First-principles data

Cu1 Pd8 Sb2 (Immm, #71), Mössbauer signal from 121Sb nuclei by r²SCAN → Sb Mössbauer isomer shift with respect to InSb 1.90 mm/s, quadrupole coupling eQV_zz at the Sb site 1.19 mm/s, principal component of the electric field gradient at the antimony site -2.72 ×10²¹ V/m², η of the EFG at Sb 0.52
B2 Co1 Fe2 (Immm, #71) by r²SCAN → elastic stiffness constant C11 341 GPa, elastic stiffness constant C12 211 GPa, elastic stiffness constant C13 179 GPa, elastic stiffness constant C22 442 GPa, elastic stiffness constant C23 105 GPa, elastic stiffness constant C33 407 GPa